- Ti13Ni2 [P-1]: LDA (remark: doubtful: it includes the strain energy of another functional's geometry) formation energy -0.1 eV/atom